{"formula": "monoclinic barium uranium molybdenum oxide BaUMoO6", "sg": "C2/c", "xc": "r2SCAN+U", "mh* (8° from a) [m_0]": 2.0, "hole effective mass at 8 degrees from the direction perpendicular to the ab plane [m_0]": 7.6, "hole effective mass along [010] [m_0]": 33}
{"formula": "monoclinic Sr2SiS4", "sg": "P21/m", "xc": "r2SCAN", "hole effective mass along [010] [m_0]": 0.57, "hole effective mass at 30 degrees from the direction perpendicular to the ab plane [m_0]": 2.2, "mh* (30° from a) [m_0]": 22}
{"formula": "monoclinic BAsO3", "sg": "P21/c", "xc": "r2SCAN+rVV10", "hole effective mass mh* at 2° from [001] [m_0]": 2.1, "hole effective mass along [010] [m_0]": 4.4, "hole effective mass at 2° from the a* axis [m_0]": 8.6}
{"formula": "antimonselite (Sb2Se3)", "xc": "r2SCAN+rVV10", "hole effective mass along [010] [m_0]": 0.43, "hole eff. mass (a direction) [m_0]": 0.96, "hole effective mass along the c axis [m_0]": 1.5}
{"formula": "In2S3", "sg": "Cc", "xc": "r2SCAN+rVV10", "hole effective mass mh* at 9° from [001] [m_0]": 0.48, "hole effective mass along [010] [m_0]": 3.8, "hole effective mass at 9° from the a* axis [m_0]": 6.5}
{"formula": "triclinic Ca2NiSbO6", "sg": "P-1", "xc": "r2SCAN+U", "effective mass of holes at an angle of 11° to [110] [m_0]": 0.59, "effective mass of holes at an angle of 14° to [1−10] [m_0]": 2.5, "hole effective mass at 13 degrees from the direction perpendicular to the ab plane [m_0]": 2.9}
{"formula": "orthorhombic YbF3", "xc": "r2SCAN", "hole eff. mass (a direction) [m_0]": 49}
{"formula": "monoclinic thallium uranium vanadium oxide TlUVO6", "sg": "C2", "xc": "r2SCAN", "hole effective mass at 20 degrees from the direction perpendicular to the ab plane [m_0]": 2.0, "hole effective mass along [010] [m_0]": 3.4, "mh* (20° from a) [m_0]": 5.5}
{"formula": "trigonal lithium scandium fluoride Li3ScF6", "sg": "P-3c1", "xc": "r2SCAN", "mh (∥ ab) [m_0]": 28, "hole effective mass along the c axis [m_0]": 7.4}
{"formula": "orthorhombic LuBi3O4Cl4", "sg": "Amm2", "xc": "r2SCAN+rVV10", "hole eff. mass (a direction) [m_0]": 0.69, "hole effective mass along [010] [m_0]": 1.3}
{"formula": "Bi2ZnO6", "sg": "P-31m", "xc": "r2SCAN", "mh (∥ ab) [m_0]": 12, "hole effective mass along the c axis [m_0]": 1.6}
{"formula": "triclinic C12H22Co5O14", "sg": "P-1", "xc": "r2SCAN+rVV10", "effective mass of holes at an angle of 19° to [110] [m_0]": 24, "effective mass of holes at an angle of 13° to [1−10] [m_0]": 48}